Calculated properties

RuO4 adsorbed on Si(100)-(2×1), with one NH2 and one H on each dimer, and every NH2 on the same side of the row (coverage 0.85 per nm², intact) was studied in HSE06-D3//r²SCAN+rVV10 (remark: not checked against measurements; the gap nearly closes, so it's sensitive to the cell and method; at best metastable, as a reacted form is lower in r2SCAN+rVV10; a bond of the surface opens), where its binding energy to the surface (negative if bound) equals -3.58 eV. Ru(acac)3 adsorbed on Al-terminated RuAl(100) precovered with 11.2 H per nm² (1.61 nm² cell, acac: acetylacetonate) was studied in RPBE//rev-vdW-DF2 (remark: the same calculation in rev-vdW-DF2 missed its lab check on clean surfaces), where its ΔE_ads (negative for stable adsorption) equals -2.18 eV and its change in E_ads with respect to the pristine surface (positive = less strongly bound) equals -1.32 eV. CoH(PF3)4 adsorbed on Co/Si-terminated CoSi2(110) was studied in rev-vdW-DF2 (remark: this method missed its lab check), where its ΔE_ads (negative for stable adsorption) equals -0.54 eV and its formation energy relative to Co(s), HF(g), PH₃(g) and H₂(g) equals -8.24 eV. TaF5 adsorbed on Si-terminated TaSi2(10-12) precovered with 6.5 I per nm² (1.53 nm² cell) was studied in r²SCAN+rVV10//rev-vdW-DF2 (remark: the same calculation in rev-vdW-DF2 missed its lab check on clean surfaces; the surface itself rearranges; an adsorbed state may be short-lived; the search may have missed a lower arrangement of the layer), where its ΔE_ads (negative for stable adsorption) equals -0.66 eV. Ru(acac)3 adsorbed on Ru(10-15) precovered with 5.9 Si per nm² (1.69 nm² cell, acac: acetylacetonate) was studied in optB88-vdW//rev-vdW-DF2 (remark: the same calculation in rev-vdW-DF2 missed its lab check on clean surfaces), where its ΔE_ads (negative for stable adsorption) equals -2.00 eV. Within rev-vdW-DF2//r²SCAN+rVV10, SiMe3Cl adsorbed on α-quartz SiO2(0001) with 9.7 F per nm² (molecular adsorption, coverage 0.70 nm⁻²) (remark: not checked against measurements) is found to have a binding energy to the surface (negative if bound) of -0.26 eV. Pt(CH₂CHCH₂)₂/PtSi(011) (b < a < c setting, Si-terminated) with 17.7 Pt/nm² preadsorbed (simulation cell of 1.58 nm² in the surface plane) was studied in optB88-vdW//rev-vdW-DF2 (remark: the same calculation in rev-vdW-DF2 missed its lab check on clean surfaces; the surface itself rearranges), where its ΔE_ads (negative for stable adsorption) equals -3.36 eV. Ni(Me-amd)2 adsorbed on Ni/Si-terminated NiSi(111) precovered with 3.9 I per nm² (1.54 nm² cell, Me-amd: N,N'-dimethylacetamidinate) was studied in rev-vdW-DF2 (remark: this method missed its lab check on clean surfaces; the surface itself rearranges; the layer rearranges into a higher form than its reference, and a lower one may exist; an adsorbed state may be short-lived; it may split as it lands), where its ΔE_ads (negative for stable adsorption) equals -3.63 eV and its change in E_ads with respect to the pristine surface (positive = less strongly bound) equals 1.24 eV. AlCl2I adsorbed on Al-terminated NiAl(100) was studied in optB88-vdW//rev-vdW-DF2 (remark: the same calculation in rev-vdW-DF2 missed its lab check; some starts fell apart, so it may be short-lived), where its ΔE_ads (negative for stable adsorption) equals -2.97 eV and its formation energy relative to Al(s), HCl(g), HI(g) and H₂(g) equals -6.13 eV. CF₂ adsorbed on single-layer MoSe₂ without a substrate (molecular adsorption, coverage 0.66 nm⁻²) was studied in r²SCAN+rVV10 (remark: not checked against measurements), where its binding energy to the surface (negative if bound) equals -0.19 eV. CH₄/NbSi₂(10-12) (Si termination, CH₃ precoverage 7.8 nm⁻²) (simulation cell of 1.53 nm² in the surface plane) was studied in r²SCAN+rVV10//rev-vdW-DF2 (remark: the same calculation in rev-vdW-DF2 missed its lab check on clean surfaces; the surface itself rearranges; may include a further rebuilding of the surface), where its ΔE_ads (negative for stable adsorption) equals -0.16 eV and its change in E_ads with respect to the pristine surface (positive = less strongly bound) equals -0.02 eV. WF₆/m-ZrO₂(-111), hydroxylated (terminal OH: 2.3 nm⁻², bridging OH: 2.3 nm⁻², H₂O: 2.3 nm⁻²) (molecular adsorption, coverage 0.75 nm⁻²) was studied in r²SCAN+rVV10 (remark: not checked against measurements; partly dissociated, with a bond stretched by over 18%; a bond of the surface opens), where its binding energy to the surface (negative if bound) equals -2.78 eV. Within RPBE//rev-vdW-DF2, N2 adsorbed on Mo(321) precovered with 12.6 NH per nm² (1.11 nm² cell) (remark: the same calculation in rev-vdW-DF2 missed its lab check on clean surfaces) is found to have a ΔE_ads (negative for stable adsorption) of -0.28 eV and a change in E_ads with respect to the pristine surface (positive = less strongly bound) of 0.72 eV. Within r²SCAN+rVV10, hexafluoroacetylacetone (enol) adsorbed on hydroxylated β-Ga2O3(010), with 5.8 terminal OH and 5.8 bridging OH per nm² (molecular adsorption, coverage 0.73 nm⁻²) (remark: not checked against measurements) is found to have a binding energy to the surface (negative if bound) of -1.19 eV. the PF₃ adsorbate on the RhAl(110) slab with mixed Al–Rh termination and a pre-existing adlayer of 5.9 Al(CH₃) units per nm² (simulation cell of 1.01 nm² in the surface plane) was studied in RPBE//rev-vdW-DF2 (remark: the same calculation in rev-vdW-DF2 missed its lab check on clean surfaces; the layer rearranges into a higher form than its reference, and a lower one may exist), where its ΔE_ads (negative for stable adsorption) equals 0.25 eV and its change in E_ads with respect to the pristine surface (positive = less strongly bound) equals 1.45 eV. RhCl(CO)₂ adsorbed on B-precovered Rh(211) with 10.3 B atoms per nm² (simulation cell of 1.07 nm² in the surface plane) was studied in r²SCAN+rVV10//rev-vdW-DF2 (remark: the same calculation in rev-vdW-DF2 missed its lab check on clean surfaces; it may split as it lands; the slab's lower magnetic state isn't used), where its ΔE_ads (negative for stable adsorption) equals -4.48 eV.